Q: What does HSE give for EuSb2O6 [#162]?
A: The theoretical least direct gap is 0.25 eV.